Simulation summary

Q: What does DFT-r2SCAN give for the CsCl-type RuAl(110)/14.3 O atoms per nm²/CsCl-type RuAl(110) junction (from bottom to top, no twist between close-packed directions) (remark: an idealized interface; a lower structure may exist)?
A: The mean Bader charge of the interlayer's O atoms is -1.75 e, the minimum O-Al internuclear distance is 1.79 angstrom and the minimum O-Ru internuclear distance is 2.99 angstrom.

Q: What does DFT-r2SCAN give for the C40 NbSi2(0001) / 6.7 O atoms per nm² / C40 NbSi2(0001) junction (listed from the bottom up, close-packed rows parallel) (remark: an idealized interface)?
A: The mean Bader charge of the interlayer's O atoms is -1.56 e, the minimum O-Si internuclear distance is 1.64 angstrom and the minimum O-Nb internuclear distance is 2.08 angstrom.

Q: What does DFT-r2SCAN give for 15.8 O atoms per nm² between two hcp Ru(0001) crystals (from bottom to top, no twist between close-packed directions) (remark: an idealized interface)?
A: The mean Bader charge of the interlayer's O atoms is -0.95 e and the minimum O-Ru internuclear distance is 2.01 angstrom.

Q: What does DFT-r2SCAN give for the MnP-type NiSi(010)/15.8 O atoms per nm²/MnP-type NiSi(010) junction (from bottom to top, no twist between close-packed directions) (remark: an idealized interface; a lower structure may exist)?
A: The mean Bader charge of the interlayer's O atoms is -1.69 e, the minimum O-Si internuclear distance is 1.59 angstrom and the minimum O-Ni internuclear distance is 2.97 angstrom.

Task: estimate the DFT-r2SCAN result for the bcc Mo(110) / 7.8 O atoms per nm² / fcc Cu(111) junction (listed from the bottom up, matched at 11:14 surface cells, strained by up to 1.7%, each crystal's close-packed rows turned from the last one's by 4°) (remark: an idealized interface).
Answer: mean Bader charge of the interlayer's O atoms -1.14 e, minimum O-Cu internuclear distance 1.91 angstrom and minimum O-Mo internuclear distance 2.00 angstrom

Q: What does DFT-r2SCAN give for the fcc Ir(111)/O/fcc Ir(111) junction with 3.5 O atoms per nm² (aligned leads with parallel close-packed rows, layers given bottom to top) (remark: an idealized interface)?
A: The mean Bader charge of the interlayer's O atoms is -0.84 e and the minimum O-Ir internuclear distance is 1.94 angstrom.

Q: What does DFT-r2SCAN give for the MnP-type PtSi(010)/7.5 O atoms per nm²/MnP-type PtSi(010) junction (from bottom to top, no twist between close-packed directions) (remark: an idealized interface; a lower structure may exist)?
A: The mean Bader charge of the interlayer's O atoms is -1.68 e, the minimum O-Si internuclear distance is 1.60 angstrom and the minimum O-Pt internuclear distance is 3.03 angstrom.